Simulation summary

[DFT-r2SCAN] initially bare Al(110), then modified (added O: 4.4 per nm²), recoil ejection of AlO from the surface, kick along the outward normal to the group AlO as a whole with ligands that it shared with its neighbours, which has 1 Al-Al, 3 Al-O and 1 O-Al bonds to the surface and whose Al lies 0.94 Å below the highest atom, 0.90 nm² cell at 0 K: average QTAIM charge of the Al atoms directly bonded to it before the impulse = 1.16 e, average QTAIM charge of the O atoms directly bonded to it before the impulse = -1.72 e